near-interfacial O_i defect in an a-HfO₂/a-InGa₃Zn₂O₈ stack, 6.3 Å into the amorphous InGa3Zn2O8 from interface 1, bonded to 1 Ga + 1 O at charge +1, bonded to 1 Ga + 1 In + 2 Zn at charge -2 / hybrid DFT (HSE06) (remark: one site in one model; the defect moves or rebonds away from this site; its depth differs with its charge) / total spin moment in charge state -1 1 μ_B / shortest bond distance from the O atom, to a neighbouring Ga, charge state -1 1.902 Å / intrinsic atomic orbital charge, O atom, q = -1 -1.00 e / Hirshfeld spin moment of the O atom carrying the most spin, charge state -1 0.46 μ_B
C (space group Fd-3m), Be on C's site, charge +1, spin 3/2, about Td symmetry, nucleus: C with 4 C at 1.54 Å, 4.36 Å from the atom with the most spin, mean of 12 alike / r²SCAN on HSE06 geometries (remark: in a test radical the isotropic part was over 25% off the all-electron value) / carbon-13 contact hyperfine coupling -1.12 MHz / b(¹³C) (where A∥ = a + 2b) 0.23 MHz
amorphous phase of In-Ga-Zn-O with 3:2:1 cation stoichiometry, Zn atom (bonded to 5 O; to 4 O without the defect; 3.38 Å from the defect) at an O vacancy holding one H (charge -1; as H on metal; the missing O was bonded to 1 In, 2 Ga and 1 Zn; nearest metals Ga at 1.8 Å, Ga at 2.2 Å, In at 2.5 Å, Ga at 3.0 Å and Zn at 3.2 Å) / DFT (r2SCAN) (remark: not checked against measurements; a learned potential made the glass; it may ionize in a larger cell; metals trap two of the electrons, and in HSE06 such forms are almost never as stable as charge +1; includes a lasting rearrangement of the glass; without the cell's charged background, about 0.2 eV higher per unit of positive charge; with the core hole its sign may differ) / Zn 1s XPS binding energy shift (initial-state approximation) referenced to the mean of all Zn sites in the defect-free film -0.55 eV / defect-induced initial-state shift in the Zn 1s binding energy of the same atom -0.76 eV
MgO (space group Fm-3m), Zr on Mg's site, charge +1, spin 1/2, about D4h symmetry, nucleus: Mg with 6 O at 2.07 to 2.14 Å, 3.02 Å from the atom with the most spin, mean of 4 alike / hybrid DFT (HSE06) / e²qQ/h for ²⁵Mg 1.31 MHz / asymmetry of the EFG tensor 0.55 / Voronoi spin population of the atom 0.009 electrons / d-orbital spin population in the atom's PAW sphere 0.001 electrons
monoclinic-phase HfO₂ (1̄11), bare prior to replacing O with 2 Cl (1.5 per square nanometre), recoil ejection of HfCl from the surface, 24.13 eV outward normal kick, whole HfCl moiety with shared ligands, anchored by 6 Hf-O, 1 Hf-Cl and 1 Cl-Hf bonds, Hf 2.49 Å below the highest atom, 1.31 nm² cell, 0 K, 1 trajectory / r²SCAN molecular dynamics / PE gain (t = 96.6 fs) 9.85 eV / PE gain (t = 115.99 fs) 12.58 eV / PE gain (t = 138.43 fs) 14.13 eV / PE gain (t = 164.83 fs) 15.04 eV / PE gain (t = 191.07 fs) 16.18 eV / PE gain (t = 219.35 fs) 16.51 eV
α-cristobalite SiO₂(101) with a single-silanol density of 4.9 nm⁻², reaction Ta-O-H* + TiCl4 → Ta-O-TiCl3* + HCl (next cycle's ligand exchange; following O-H* + TaCl5 → O-TaCl4* + HCl and then O-TaCl4* + H2O → O-TaCl3(OH)* + HCl and then O-TaCl3(OH)* + H2O → O-TaCl2(OH)2* + HCl and then O-TaCl2(OH)2* + H2O → O-TaCl(OH)3* + HCl and then O-TaCl(OH)3* + H2O → O-Ta(OH)4* + HCl; the grafted Ta is bonded to one O and one OH of the surface), 1.63 nm² supercell / r²SCAN+rVV10 / vibrational zero-point contribution to the energy barrier from the adsorbed state -0.15 eV / zero-point correction to ETS − E(separated reactants) -0.11 eV / ZPE contribution to the adsorption energy of the intact reactant 0.03 eV / ΔZPVE from isolated reactants to isolated products -0.11 eV
monoclinic O₂Zr (space group P2₁/c), vacancy–Ge complex (V_O–Ge_Zr), charge +1, spin 1/2, on the O site with 3 Zr at a mean 2.09 Å, about C1 symmetry, nucleus: Zr with 7 O at 2.06 to 2.28 Å, 3.72 Å from the atom with the most spin / r²SCAN on HSE06 geometries (remark: this charge is never the stable one; the isotropic part is numerically unsure by about 3 MHz; the isotropic part lacks core polarization; in a test radical the isotropic part was over 25% off the all-electron value) / a_iso(⁹¹Zr) -4.00 MHz
HCOOH* → HCOO* + H* on Mo(321) precovered with 6.3 Br/nm², surface cell area 1.11 nm² / RPBE//rev-vdW-DF2 (remark: any barrier to entering the layer is left out) / Ea,app (from the gas-phase reactant) 0.45 eV
β-ZrF₄(100) with one added ZrF₄ unit, ligand transfer F* + HBr → Br* + HF, which hands Br to the added Zr atom (originally bonded to 6 F), 1.54 nm² surface cell / transition-state theory on r²SCAN+rVV10 (remark: this method missed its lab check on barriers; the products lie above the transition state) / log10 of the reaction rate per free site (s⁻¹) from the gas at 1 Torr and 150 °C 3.9 / log10 of the reaction rate per free site (s⁻¹) from the gas at 1 Torr and 250 °C 3.5 / log10 of the reaction rate per free site (s⁻¹) from the gas at 1 Torr and 350 °C 3.3 / lg(k/s⁻¹) at 150 °C, reactant already adsorbed 9.0 / lg(k/s⁻¹) at 250 °C, reactant already adsorbed 9.7 / lg(k/s⁻¹) at 350 °C, reactant already adsorbed 10.2
adsorbed SiH₂Cl on the mixed Ru/Si-terminated (110) surface of CsCl-type RuSi with a precoverage of 14.4 Si atoms per nm², surface cell area 0.97 nm² / optB88-vdW//rev-vdW-DF2 (remark: the same calculation in rev-vdW-DF2 missed its lab check on clean surfaces; the surface itself rearranges) / formation energy taking SiH₄(g), HCl(g) and H₂(g) as reference states -1.41 eV / adsorption energy difference from the bare surface (positive if weaker) 0.73 eV
cubic AlNi (space group Pm3̄m), zinc atoms randomly occupying aluminum lattice sites, defect-to-lattice-site ratio 6.1:100, corresponding to 12% of the aluminum positions / r²SCAN on PBEsol geometries / approximate relative contribution of nickel to the PDOS at EF 91 % / approximate relative contribution of aluminum to the PDOS at EF 7 % / approximate relative contribution of zinc to the PDOS at EF 2 %
CO on hydroxylated α-Al₂O₃(0001) (5.1 terminal OH, 5.1 bridging OH per nm²), undissociated, 0.73 molecules/nm² / RPBE-D3//r²SCAN+rVV10 (remark: not checked against measurements) / adsorption energy (negative if bound) -0.25 eV